First-principles data

We ran LDA on the point defect V_N⁰ (next to 3 Al and 1 In) in Al2InN2P (space group P3m1) (24-atom simulation cell, with respect to the elemental phases) (remark: doubtful: it includes the strain energy of another functional's geometry) and found that its energy of formation is 3.23 eV.
We ran LDA on a neutral Ge interstitial in Ge7C (space group P-3m1) (48-atom cell, Ge-rich) (remark: doubtful: it includes the strain energy of another functional's geometry) and found that its energy of formation is -0.66 eV.
We ran PBEsol on the point defect Nb_Hf⁰ in a sheet of HfNbS4 (+1% equibiaxial in-plane strain on a 36-atom cell, with the pure elements as reservoirs) and found that its energy of formation is 1.22 eV.
When the point defect Mo_Si⁰ (site 7 of 7) in CoMoNi3Si7 (space group R3m) (36-atom simulation cell, with respect to the elemental phases) is calculated with PBEsol, the energy of formation is 1.33 eV.
We ran PBE+D3 on the point defect Si_i⁰ in GeN4SiZn2 (space group Pc) (32-atom simulation cell, with respect to the elemental phases) (remark: doubtful: it includes the strain energy of another functional's geometry) and found that its energy of formation is 5.93 eV.
We ran PET-OMat-S (machine-learned potential) on the point defect V_Te⁰ in K4SnTe4 (space group P-43m) (36-atom simulation cell, with respect to the elemental phases) and found that its energy of formation is 0.68 eV.
We ran r2SCAN on the point defect V_Te⁰ (site 8 of 9) in a sheet of Bi2Sb4Te9 (30-atom simulation cell, with respect to the elemental phases) and found that its energy of formation is 1.41 eV.
When the point defect V_Ge⁰ in rhombohedral CsGeI3 (45-atom simulation cell, with respect to the elemental phases) is calculated with r2SCAN+rVV10 (remark: doubtful: it includes the strain energy of another functional's geometry), the energy of formation is 1.25 eV.
When the point defect V_Ba⁰ in BaLi4P2 (space group I41/amd) (28-atom simulation cell, with respect to the elemental phases) is calculated with PBEsol, the energy of formation is 5.00 eV.
When the point defect Ga_i⁰ in As2Ga3Sb (space group P3m1) (24-atom simulation cell, with respect to the elemental phases) is calculated with PBEsol (remark: doubtful: it includes the strain energy of another functional's geometry), the energy of formation is 1.36 eV.
We ran SevenNet-l3i5 (machine-learned potential) on a neutral In-on-Al antisite (site 1 of 2) in In2GaAl2Sb5 (space group Cm) (30-atom cell, from the pure elements) and found that its energy of formation is 0.09 eV.
When the point defect V_N⁰ in CHfNZr (space group P4/mmm) (32-atom simulation cell, with respect to the elemental phases) is calculated with PET-MAD-S 1.6 (machine-learned potential), the energy of formation is 3.74 eV.